DFT results

At the DFT (r2SCAN) level, BaScO3 [Pm-3m, #221] shows a shear modulus of 50 GPa and a Young's modulus of 133 GPa.
According to DFT (r2SCAN), Y2Cu2Ge3 [Cmcm] has a shear modulus of 58 GPa and a Young's modulus of 147 GPa.
At the r2SCAN+rVV10 level, CuHg2InSe4 [Cm, #8] shows a shear modulus of 16 GPa and a Young's modulus of 44 GPa.
At the DFT (r2SCAN) level, Zr23S32 [P1, #1] shows a shear modulus of 45 GPa and a Young's modulus of 115 GPa.
According to DFT (r2SCAN), B1 YTe has a shear modulus of 26 GPa and a Young's modulus of 69 GPa.
According to DFT (r2SCAN), CaPdIn4 [Pmma, #51] has a shear modulus of 23 GPa and a Young's modulus of 61 GPa.
At the r2SCAN+rVV10 level, Sc2AgTl [Fm-3m, #225] shows a shear modulus of 40 GPa and a Young's modulus of 103 GPa.
According to r2SCAN+rVV10, Al5S8 [F-43m] has a shear modulus of 29 GPa and a Young's modulus of 76 GPa.